{"compound": "Sr3NiSb2O9", "space_group": "P-3m1", "method": "revTPSS", "calculated VBM–CBM gap [eV]": 0.35}
{"compound": "La4Y3AlO12", "space_group": "P-1", "system": "(100) in-plane biaxial strain of -1.2%", "method": "r2SCAN meta-GGA", "a [Å]": 5.798, "length of lattice vector b [Å]": 5.855, "cell length c [Å]": 8.286, "ρ_calc [g/cm^3]": 6.147, "average distance from each atom to its closest neighbor [Å]": 2.147, "minimum distance from Al to its nearest neighbors [Å]": 1.964}
{"compound": "RuGe2", "space_group": "P4/mmm", "method": "MACE-MPA-0 (machine-learned potential)", "lowest q = 0 optical phonon frequency ν_opt (minus sign if imaginary) [cm⁻¹]": 119.7}
{"compound": "CaLaY2Te4", "space_group": "P2/m", "system": "+1.6% uniaxial strain along [001]", "method": "r2SCAN meta-GGA", "density of states within about 0.2 eV of the Fermi energy [states/eV per atom]": 0.527, "strain-induced change in total energy [meV/atom]": 1.175, "longitudinal stress in uniaxial tension (+) or compression (−) [GPa]": 0.756}
{"compound": "TlLiIrCl6", "space_group": "P312", "method": "DFT (PBEsol)", "formation energy per atom [eV atom⁻¹]": -0.93}
{"compound": "CdZnTe2", "space_group": "P4/mmm", "method": "DFT (PBEsol)", "ρ_calc [g/cm^3]": 7.176, "average distance from each atom to its closest neighbor [Å]": 2.925, "a [Å]": 4.138, "cell length c [Å]": 5.851, "avg. NN distance at the Te site (6 neighbors) [Å]": 2.926}
{"compound": "K2SrCdSb2", "space_group": "P-4m2", "system": "same cell size and shape as Rb2SrCdSb2", "method": "DFT (PBEsol)", "remark": "doubtful", "hole conductivity effective mass (directional harmonic mean) [mₑ]": 0.292}
{"compound": "La5SbBi4", "space_group": "I4/m", "system": "+2% uniaxial strain along [001], other dimensions held", "method": "r2SCAN meta-GGA", "density of states within about 0.2 eV of the Fermi energy [states/eV per atom]": 0.069, "strain-induced change in total energy [meV/atom]": 5.113, "longitudinal stress in uniaxial tension (+) or compression (−) [GPa]": 2.179}